Relaxed structures from a DFT study of the Zn vacancy at the threading edge (a-type) dislocation in ZnO (P63mc)

They can include metastable forms and reference structures, such as a clean host or a free molecule. Learned potentials proposed many of the starting structures, and made any amorphous part.

The defect in the dipole's cell (O340Zn339), relaxed in r2SCAN:
679
Lattice="27.3351 0 0 1.646 28.0585 -0.0001 0 0 10.4225" pbc="T T T"
Zn 9.097 9.179 0.002
Zn 7.664 12.113 -0.001
Zn 21.311 14.063 0
Zn 9.222 14.914 -0.001
Zn 4.497 17.719 -0.001
Zn 10.801 17.708 0
Zn 7.653 17.764 0
Zn 17.811 22.918 0.006
Zn 24.775 22.896 0.007
O 9.119 9.229 1.944
O 6.181 9.282 1.934
O 4.561 12.016 1.946
O 18.289 14.267 1.947
O 24.337 14.265 1.946
O 19.857 17.06 1.886
O 22.759 17.051 1.885
O 18.69 20.15 1.862
O 23.914 20.139 1.859
O 26.985 20.346 1.943
O 15.621 20.353 1.945
O 21.29 22.748 1.927
O 16.26 0.248 1.978
O 19.641 0.171 1.977
O 23.026 0.197 1.976
O 26.46 0.328 1.977
O 12.838 0.43 1.981
O 2.58 0.513 1.98
O 9.408 0.626 1.986
O 6.011 0.655 1.986
O 17.963 2.916 1.975
O 21.333 2.886 1.974
O 24.719 2.941 1.974
O 14.577 3.031 1.977
O 0.812 3.083 1.976
O 11.151 3.237 1.984
O 4.266 3.295 1.984
O 7.707 3.457 1.999
O 19.668 5.63 1.971
O 23.002 5.635 1.97
O 16.334 5.707 1.971
O 26.357 5.723 1.97
O 2.418 5.902 1.971
O 12.971 5.863 1.974
O 9.535 6.145 1.988
O 5.881 6.214 1.989
O 21.326 8.428 1.964
O 18.143 8.483 1.964
O 24.513 8.489 1.963
O 15.01 8.641 1.962
O 27.649 8.658 1.96
O 3.349 8.896 1.951
O 11.965 8.855 1.957
O 19.767 11.288 1.958
O 22.87 11.289 1.958
O 16.704 11.46 1.958
O 25.935 11.466 1.956
O 1.609 11.718 1.954
O 13.691 11.693 1.957
O 10.741 11.976 1.95
O 7.665 12.13 1.953
O 21.312 14.101 1.953
O 15.294 14.534 1.953
O 27.331 14.546 1.952
O 2.995 14.792 1.955
O 12.298 14.767 1.957
O 6.088 14.932 1.96
O 9.227 14.922 1.96
O 16.905 17.366 1.954
O 25.71 17.364 1.953
O 1.397 17.584 1.957
O 13.887 17.573 1.958
O 4.498 17.72 1.963
O 10.802 17.712 1.964
O 7.653 17.763 1.965
O 2.814 20.467 1.959
O 6.035 20.536 1.965
O 9.267 20.537 1.966
O 12.474 20.471 1.961
O 17.819 22.884 1.994
O 24.766 22.86 1.993
O 14.37 23.117 1.973
O 28.237 23.084 1.971
O 4.295 23.217 1.972
O 11.003 23.236 1.974
O 7.653 23.269 1.974
O 19.6 25.525 1.98
O 22.977 25.506 1.98
O 26.414 25.637 1.978
O 16.174 25.694 1.979
O 2.536 25.823 1.976
O 12.742 25.892 1.979
O 5.959 25.955 1.979
O 9.349 25.98 1.98
Zn 19.64 2.048 2.592
Zn 16.245 2.13 2.593
Zn 23.037 2.076 2.593
Zn 26.463 2.21 2.593
Zn 12.821 2.317 2.594
Zn 2.583 2.399 2.595
Zn 6.019 2.55 2.598
Zn 9.384 2.522 2.597
Zn 17.984 4.787 2.595
Zn 21.336 4.757 2.595
Zn 24.698 4.814 2.594
Zn 14.62 4.904 2.594
Zn 0.756 4.956 2.593
Zn 11.203 5.112 2.598
Zn 4.204 5.17 2.599
Zn 7.702 5.363 2.603
Zn 19.719 7.493 2.6
Zn 22.937 7.499 2.6
Zn 16.528 7.564 2.6
Zn 26.133 7.579 2.598
Zn 1.918 7.719 2.595
Zn 13.411 7.692 2.597
Zn 4.922 7.916 2.595
Zn 10.391 7.873 2.598
Zn 18.18 10.337 2.6
Zn 21.319 10.282 2.601
Zn 24.46 10.343 2.6
Zn 15.114 10.497 2.596
Zn 27.53 10.513 2.595
Zn 3.199 10.746 2.588
Zn 12.107 10.709 2.591
Zn 6.142 11.107 2.604
Zn 9.16 11.063 2.608
Zn 19.745 13.132 2.597
Zn 22.88 13.132 2.597
Zn 16.699 13.315 2.589
Zn 25.932 13.321 2.588
Zn 1.588 13.575 2.589
Zn 13.708 13.552 2.59
Zn 10.712 13.82 2.601
Zn 4.585 13.857 2.6
Zn 7.654 13.967 2.609
Zn 21.305 15.937 2.563
Zn 18.279 16.116 2.577
Zn 24.339 16.113 2.576
Zn 15.317 16.393 2.593
Zn 27.304 16.404 2.592
Zn 2.992 16.645 2.598
Zn 12.298 16.62 2.599
Zn 6.088 16.783 2.604
Zn 9.213 16.773 2.605
Zn 19.933 18.85 2.567
Zn 22.676 18.837 2.568
Zn 17.092 19.237 2.562
Zn 25.513 19.233 2.561
Zn 1.263 19.445 2.586
Zn 14.017 19.434 2.588
Zn 4.44 19.583 2.593
Zn 7.651 19.626 2.597
Zn 10.855 19.573 2.594
Zn 19.602 21.812 2.583
Zn 22.974 21.791 2.585
Zn 16.051 22.189 2.567
Zn 26.543 22.179 2.564
Zn 2.625 22.33 2.581
Zn 12.663 22.332 2.584
Zn 5.984 22.405 2.59
Zn 9.321 22.405 2.591
Zn 21.284 24.61 2.567
Zn 24.718 24.735 2.577
Zn 17.854 24.763 2.577
Zn 14.415 24.993 2.587
Zn 28.183 24.958 2.585
Zn 4.276 25.094 2.591
Zn 7.659 25.144 2.595
Zn 11.027 25.111 2.593
Zn 19.58 27.408 2.588
Zn 22.983 27.388 2.589
Zn 26.416 27.52 2.589
Zn 16.156 27.58 2.589
Zn 2.539 27.705 2.592
Zn 5.972 27.84 2.595
Zn 12.727 27.778 2.593
Zn 9.349 27.863 2.598
Zn 7.633 8.387 2.778
O 21.309 20.207 2.923
O 4.903 7.915 4.55
O 21.306 15.883 4.517
O 18.216 16.038 4.533
O 24.403 16.036 4.532
O 19.707 18.681 4.518
O 22.902 18.673 4.518
O 17.007 19.222 4.536
O 25.6 19.22 4.534
O 16.246 2.147 4.583
O 19.64 2.066 4.582
O 23.036 2.096 4.581
O 26.465 2.239 4.581
O 12.818 2.339 4.586
O 2.585 2.424 4.586
O 9.387 2.527 4.593
O 6.016 2.555 4.593
O 17.986 4.801 4.577
O 21.335 4.772 4.576
O 24.695 4.831 4.576
O 14.622 4.919 4.579
O 0.755 4.976 4.577
O 11.2 5.128 4.587
O 4.211 5.189 4.587
O 7.709 5.327 4.606
O 19.719 7.497 4.568
O 22.935 7.504 4.568
O 16.528 7.564 4.566
O 26.13 7.581 4.564
O 1.914 7.719 4.557
O 13.41 7.689 4.561
O 10.395 7.871 4.557
O 7.619 8.069 4.613
O 18.172 10.326 4.564
O 21.318 10.276 4.564
O 24.466 10.333 4.563
O 15.098 10.48 4.562
O 27.543 10.498 4.56
O 3.208 10.745 4.555
O 12.095 10.703 4.56
O 9.135 11.005 4.559
O 6.161 11.059 4.552
O 19.735 13.108 4.557
O 22.888 13.11 4.557
O 16.665 13.278 4.554
O 25.965 13.286 4.553
O 13.689 13.538 4.562
O 1.607 13.564 4.559
O 4.603 13.835 4.56
O 10.692 13.794 4.563
O 7.653 13.94 4.564
O 15.298 16.377 4.562
O 27.323 16.389 4.561
O 3.008 16.629 4.566
O 12.282 16.602 4.568
O 6.093 16.768 4.569
O 9.206 16.757 4.57
O 1.301 19.431 4.564
O 13.98 19.418 4.566
O 4.454 19.574 4.57
O 7.651 19.619 4.572
O 10.841 19.563 4.571
O 19.432 21.906 4.619
O 23.152 21.895 4.623
O 16.001 22.193 4.575
O 26.593 22.187 4.574
O 2.64 22.339 4.576
O 12.647 22.338 4.577
O 5.988 22.412 4.578
O 9.317 22.412 4.579
O 21.283 24.58 4.589
O 17.835 24.813 4.579
O 24.738 24.792 4.578
O 14.405 25.018 4.581
O 28.192 24.989 4.579
O 4.279 25.115 4.581
O 11.022 25.128 4.583
O 7.659 25.16 4.583
O 19.582 27.419 4.586
O 22.98 27.4 4.586
O 16.15 27.611 4.584
O 26.422 27.557 4.581
O 2.543 27.735 4.583
O 12.724 27.798 4.586
O 5.971 27.859 4.586
O 9.347 27.878 4.588
Zn 21.307 19.764 4.901
Zn 5.937 6.262 5.148
Zn 19.64 0.181 5.198
Zn 23.021 0.21 5.195
Zn 16.263 0.258 5.195
Zn 26.461 0.357 5.196
Zn 2.582 0.54 5.199
Zn 12.836 0.451 5.197
Zn 9.408 0.637 5.2
Zn 6.01 0.667 5.2
Zn 17.963 2.926 5.197
Zn 21.331 2.898 5.198
Zn 14.577 3.043 5.194
Zn 24.718 2.956 5.195
Zn 0.814 3.104 5.193
Zn 4.272 3.319 5.193
Zn 11.147 3.254 5.193
Zn 7.707 3.44 5.197
Zn 19.667 5.631 5.195
Zn 23.003 5.637 5.194
Zn 16.329 5.705 5.19
Zn 26.362 5.725 5.186
Zn 2.439 5.906 5.17
Zn 12.957 5.863 5.176
Zn 9.498 6.165 5.158
Zn 21.326 8.417 5.202
Zn 18.141 8.469 5.201
Zn 24.513 8.475 5.2
Zn 15.009 8.622 5.198
Zn 27.647 8.64 5.196
Zn 11.974 8.845 5.196
Zn 3.333 8.891 5.192
Zn 6.184 9.242 5.204
Zn 9.097 9.178 5.213
Zn 19.76 11.263 5.208
Zn 22.875 11.264 5.207
Zn 16.688 11.431 5.202
Zn 25.949 11.438 5.201
Zn 1.613 11.706 5.194
Zn 13.685 11.679 5.196
Zn 4.572 11.996 5.198
Zn 10.725 11.951 5.2
Zn 7.665 12.111 5.21
Zn 21.311 14.057 5.198
Zn 18.255 14.212 5.203
Zn 24.371 14.21 5.203
Zn 15.28 14.519 5.192
Zn 27.345 14.532 5.191
Zn 3.009 14.779 5.201
Zn 12.283 14.75 5.202
Zn 6.092 14.923 5.209
Zn 9.221 14.913 5.21
Zn 19.814 16.916 5.223
Zn 22.803 16.908 5.222
Zn 16.9 17.365 5.167
Zn 25.715 17.365 5.166
Zn 1.41 17.579 5.202
Zn 13.874 17.565 5.203
Zn 4.505 17.72 5.209
Zn 10.795 17.71 5.21
Zn 7.653 17.765 5.211
Zn 18.617 20.147 5.212
Zn 23.989 20.14 5.214
Zn 15.578 20.368 5.206
Zn 27.029 20.364 5.206
Zn 2.832 20.482 5.206
Zn 6.039 20.548 5.208
Zn 9.262 20.548 5.209
Zn 12.457 20.482 5.207
Zn 21.291 22.672 5.225
Zn 17.779 22.934 5.183
Zn 24.809 22.915 5.184
Zn 14.361 23.144 5.199
Zn 28.247 23.118 5.198
Zn 4.297 23.241 5.201
Zn 7.653 23.288 5.203
Zn 11 23.256 5.202
Zn 19.606 25.516 5.188
Zn 22.968 25.498 5.188
Zn 16.17 25.721 5.195
Zn 26.417 25.671 5.196
Zn 2.538 25.854 5.199
Zn 12.741 25.913 5.2
Zn 5.959 25.978 5.201
Zn 9.349 25.998 5.202
O 21.308 19.912 6.794
O 6.182 9.281 7.146
O 21.312 14.098 7.149
O 16.893 17.363 7.145
O 25.722 17.361 7.144
O 16.26 0.248 7.188
O 19.641 0.17 7.188
O 23.026 0.197 7.187
O 26.464 0.333 7.188
O 12.834 0.434 7.191
O 2.582 0.515 7.191
O 9.407 0.627 7.198
O 6.011 0.656 7.198
O 17.963 2.916 7.186
O 21.332 2.886 7.185
O 24.719 2.941 7.185
O 14.578 3.03 7.188
O 0.813 3.084 7.187
O 11.15 3.239 7.195
O 4.266 3.296 7.196
O 7.707 3.458 7.21
O 19.668 5.63 7.182
O 23.002 5.635 7.182
O 16.334 5.706 7.183
O 26.356 5.723 7.181
O 2.418 5.901 7.183
O 12.971 5.862 7.185
O 9.534 6.145 7.199
O 5.882 6.214 7.201
O 21.326 8.427 7.175
O 18.143 8.482 7.175
O 24.513 8.487 7.174
O 15.009 8.638 7.174
O 27.65 8.655 7.172
O 3.349 8.895 7.162
O 11.965 8.854 7.168
O 9.119 9.229 7.156
O 19.766 11.286 7.17
O 22.871 11.287 7.169
O 16.7 11.453 7.17
O 25.938 11.46 7.169
O 1.61 11.715 7.165
O 13.69 11.69 7.168
O 4.562 12.015 7.157
O 10.74 11.975 7.161
O 7.665 12.129 7.165
O 18.278 14.255 7.164
O 24.348 14.252 7.163
O 15.291 14.528 7.165
O 27.335 14.54 7.163
O 2.998 14.791 7.166
O 12.296 14.765 7.168
O 6.089 14.931 7.171
O 9.226 14.921 7.172
O 19.835 17.016 7.158
O 22.783 17.007 7.157
O 1.406 17.584 7.17
O 13.879 17.573 7.171
O 4.502 17.721 7.174
O 10.799 17.713 7.175
O 7.654 17.765 7.176
O 18.6 20.195 7.17
O 24.006 20.186 7.17
O 27.008 20.346 7.173
O 15.599 20.353 7.175
O 2.825 20.471 7.175
O 6.038 20.538 7.179
O 9.264 20.539 7.179
O 12.464 20.474 7.177
O 21.29 22.729 7.219
O 17.775 22.931 7.174
O 24.812 22.908 7.174
O 14.361 23.122 7.184
O 28.246 23.089 7.182
O 4.298 23.22 7.184
O 10.999 23.238 7.185
O 7.653 23.271 7.185
O 19.597 25.522 7.185
O 22.979 25.503 7.185
O 26.424 25.65 7.187
O 16.164 25.706 7.188
O 2.539 25.826 7.187
O 12.74 25.895 7.191
O 5.959 25.957 7.19
O 9.349 25.981 7.192
Zn 19.952 18.897 7.698
Zn 22.657 18.884 7.695
Zn 19.478 21.924 7.735
Zn 23.1 21.906 7.731
Zn 19.64 2.047 7.805
Zn 16.246 2.13 7.804
Zn 23.036 2.076 7.804
Zn 26.464 2.213 7.805
Zn 12.819 2.32 7.806
Zn 2.584 2.4 7.807
Zn 9.384 2.523 7.809
Zn 6.019 2.551 7.81
Zn 17.985 4.787 7.807
Zn 21.336 4.757 7.807
Zn 24.697 4.814 7.806
Zn 14.621 4.904 7.806
Zn 0.756 4.957 7.805
Zn 11.203 5.113 7.809
Zn 4.204 5.17 7.811
Zn 7.702 5.363 7.815
Zn 19.719 7.493 7.812
Zn 22.936 7.498 7.812
Zn 16.528 7.562 7.811
Zn 26.133 7.578 7.81
Zn 1.919 7.718 7.808
Zn 13.41 7.69 7.809
Zn 4.922 7.916 7.806
Zn 10.39 7.872 7.81
Zn 18.18 10.335 7.813
Zn 21.319 10.282 7.813
Zn 24.46 10.341 7.812
Zn 15.111 10.493 7.81
Zn 27.533 10.509 7.808
Zn 3.201 10.744 7.799
Zn 12.106 10.707 7.802
Zn 6.142 11.106 7.816
Zn 9.159 11.062 7.82
Zn 19.749 13.132 7.807
Zn 22.877 13.133 7.807
Zn 16.689 13.304 7.807
Zn 25.942 13.31 7.806
Zn 13.704 13.549 7.801
Zn 1.593 13.572 7.8
Zn 10.71 13.818 7.812
Zn 4.587 13.855 7.812
Zn 7.654 13.965 7.821
Zn 21.306 15.924 7.812
Zn 18.245 16.1 7.802
Zn 24.375 16.096 7.802
Zn 15.309 16.389 7.794
Zn 27.313 16.399 7.793
Zn 2.999 16.641 7.809
Zn 12.292 16.617 7.81
Zn 6.09 16.781 7.816
Zn 9.211 16.771 7.816
Zn 17.042 19.207 7.817
Zn 25.565 19.203 7.817
Zn 1.286 19.441 7.808
Zn 13.994 19.43 7.809
Zn 4.448 19.581 7.81
Zn 7.651 19.625 7.812
Zn 10.847 19.572 7.811
Zn 16.035 22.192 7.784
Zn 26.559 22.181 7.783
Zn 2.63 22.334 7.797
Zn 12.658 22.336 7.799
Zn 5.986 22.407 7.804
Zn 9.32 22.407 7.805
Zn 21.284 24.627 7.797
Zn 17.84 24.795 7.801
Zn 24.733 24.769 7.802
Zn 14.411 24.998 7.802
Zn 28.187 24.963 7.8
Zn 4.278 25.096 7.804
Zn 7.659 25.145 7.808
Zn 11.025 25.113 7.807
Zn 19.58 27.408 7.799
Zn 22.983 27.388 7.799
Zn 26.42 27.531 7.803
Zn 16.152 27.59 7.802
Zn 2.541 27.708 7.804
Zn 5.972 27.841 7.807
Zn 12.725 27.78 7.806
Zn 9.349 27.864 7.81
Zn 7.633 8.385 7.989
O 20.065 18.802 9.623
O 22.538 18.791 9.619
O 16.244 2.149 9.794
O 19.64 2.067 9.793
O 23.038 2.098 9.792
O 26.465 2.238 9.793
O 12.818 2.338 9.798
O 2.585 2.421 9.798
O 9.387 2.525 9.805
O 6.016 2.553 9.805
O 17.985 4.802 9.788
O 21.336 4.773 9.788
O 24.696 4.833 9.787
O 14.621 4.92 9.79
O 0.755 4.977 9.788
O 11.2 5.129 9.799
O 4.21 5.189 9.799
O 7.709 5.327 9.817
O 19.718 7.499 9.78
O 22.935 7.506 9.779
O 16.529 7.566 9.777
O 26.129 7.584 9.775
O 1.912 7.722 9.77
O 13.412 7.693 9.774
O 4.902 7.916 9.761
O 10.396 7.872 9.769
O 7.619 8.07 9.824
O 18.173 10.33 9.776
O 21.318 10.278 9.777
O 24.465 10.338 9.775
O 15.105 10.489 9.776
O 27.536 10.507 9.774
O 3.205 10.748 9.767
O 12.097 10.706 9.771
O 9.135 11.007 9.77
O 6.16 11.06 9.764
O 19.739 13.114 9.767
O 22.883 13.116 9.767
O 16.685 13.3 9.772
O 25.944 13.308 9.771
O 13.697 13.543 9.773
O 1.598 13.569 9.771
O 4.599 13.837 9.772
O 10.695 13.797 9.775
O 7.653 13.943 9.776
O 21.305 15.878 9.76
O 18.267 16.09 9.762
O 24.35 16.088 9.762
O 15.325 16.386 9.769
O 27.295 16.398 9.767
O 2.994 16.633 9.778
O 12.295 16.606 9.779
O 6.089 16.771 9.781
O 9.21 16.76 9.782
O 17.181 19.208 9.782
O 25.423 19.207 9.782
O 1.23 19.432 9.785
O 14.05 19.42 9.786
O 4.429 19.575 9.786
O 7.651 19.621 9.787
O 10.865 19.564 9.787
O 23.119 21.948 9.753
O 19.461 21.96 9.755
O 16.031 22.187 9.788
O 26.564 22.181 9.787
O 2.628 22.332 9.789
O 12.658 22.332 9.791
O 5.984 22.409 9.791
O 9.32 22.408 9.791
O 21.284 24.624 9.797
O 17.837 24.805 9.8
O 24.735 24.782 9.8
O 14.409 25.007 9.795
O 28.188 24.979 9.793
O 4.277 25.108 9.794
O 11.024 25.122 9.795
O 7.659 25.156 9.795
O 19.578 27.425 9.796
O 22.984 27.406 9.795
O 16.149 27.607 9.797
O 26.422 27.552 9.795
O 2.542 27.73 9.795
O 12.725 27.793 9.799
O 5.971 27.855 9.798
O 9.348 27.875 9.8
Zn 19.863 17.049 10.345
Zn 22.753 17.041 10.345
Zn 18.889 20.15 10.34
Zn 23.709 20.141 10.337
Zn 19.64 0.181 10.409
Zn 23.023 0.212 10.408
Zn 16.261 0.26 10.407
Zn 12.835 0.45 10.409
Zn 26.462 0.354 10.409
Zn 2.582 0.537 10.41
Zn 9.409 0.634 10.411
Zn 6.01 0.665 10.412
Zn 17.962 2.927 10.409
Zn 21.332 2.898 10.409
Zn 14.576 3.044 10.406
Zn 24.719 2.957 10.406
Zn 0.815 3.104 10.405
Zn 4.271 3.319 10.404
Zn 11.147 3.254 10.405
Zn 7.707 3.44 10.408
Zn 19.667 5.633 10.406
Zn 23.003 5.639 10.405
Zn 16.329 5.708 10.401
Zn 26.363 5.728 10.397
Zn 2.438 5.908 10.381
Zn 12.957 5.865 10.388
Zn 9.499 6.166 10.37
Zn 5.936 6.263 10.36
Zn 21.326 8.419 10.413
Zn 18.141 8.472 10.412
Zn 24.513 8.479 10.411
Zn 15.011 8.629 10.409
Zn 27.645 8.647 10.407
Zn 11.974 8.847 10.408
Zn 3.333 8.893 10.404
Zn 6.184 9.243 10.416
Zn 19.76 11.27 10.417
Zn 22.874 11.271 10.417
Zn 16.696 11.447 10.412
Zn 25.942 11.454 10.411
Zn 1.611 11.71 10.407
Zn 13.687 11.683 10.408
Zn 4.571 11.997 10.41
Zn 10.726 11.952 10.412
Zn 18.279 14.248 10.408
Zn 24.345 14.246 10.408
Zn 15.285 14.526 10.405
Zn 27.338 14.539 10.404
Zn 3.005 14.781 10.413
Zn 12.286 14.752 10.414
Zn 6.091 14.925 10.421
Zn 16.914 17.363 10.409
Zn 25.7 17.363 10.409
Zn 1.394 17.578 10.415
Zn 13.89 17.564 10.415
Zn 15.691 20.342 10.404
Zn 26.915 20.337 10.403
Zn 2.789 20.47 10.414
Zn 6.028 20.543 10.418
Zn 9.273 20.543 10.419
Zn 12.5 20.47 10.416
Zn 21.292 22.676 10.353
Zn 14.38 23.128 10.41
Zn 28.228 23.1 10.41
Zn 4.289 23.233 10.413
Zn 11.008 23.247 10.414
Zn 7.653 23.282 10.415
Zn 19.605 25.523 10.407
Zn 22.97 25.505 10.407
Zn 16.172 25.716 10.41
Zn 26.415 25.664 10.41
Zn 2.534 25.847 10.411
Zn 12.745 25.907 10.411
Zn 5.957 25.973 10.412
Zn 9.35 25.994 10.413
